First-principles data

When substitutional P on Si site 1 of plane 4, with 4 Si nearest neighbors, in sample 3 of an amorphous Ti0.50Si0.50 contact to Si is calculated with HSE06 + spin-orbit coupling, the segregation energy from the bulk is -0.176 eV and the shift of the electron barrier is -0.403 eV.
We ran PET-MAD (a learned potential, unrelaxed) on the sulfur dopant occupying germanium site 3 in atomic layer 1, adjacent to 1 Ti and 3 Si atoms, at the interface of amorphous Ti0.50(Si,Ge)0.50 on Si0.5Ge0.5 (sample 21) and found that its segregation energy from the bulk is -1.49 eV.
When a Σ27(115) CSL boundary in copper with S substituted for the tightly packed Cu atom is calculated with LDA (SIESTA, on a learned potential's structure, single-ζ), the specific resistance is 0.769 fΩ m².
When oxygen adsorbed on +2%-strained Ni(111) with a subsurface Zn layer is calculated with BEEF-vdW (VASP), the O adsorption energy at 1/4 ML is -2.14 eV, the O adsorption energy from 1/4 to 1/2 ML is -1.32 eV, the O adsorption energy from 1/2 to 1 ML is 0.253 eV, the change in work function at 1/4 ML is 0.57 eV and the upright O vibration at 1/4 ML is 471 cm⁻¹.